First-principles data

compound, system, theory, remark, "infrared intensity lost (per cell, as that of one line of the same height) [km/mol]"
OH-terminated α-cristobalite SiO2(101) with 4.9 single Si-OH groups per nm², "loss peak (mostly the O-H stretch of OH bonded to Hf; the lower in wavenumber of 2 such) in the infrared difference spectrum (after less before, reacting groups only, field normal to the surface, 20 cm-1 line width) of the step Hf-O-H* + ZnEt2 → Hf-O-ZnEt* + C2H6 (earlier: HfCl4 binds at O-H and loses Cl as HCl, then H2O replaces the grafted group's Cl with OH, releasing HCl (three times)), lateral cell size 1.6 nm²", r²SCAN+rVV10, not checked against measurements; the product may have lower forms, 10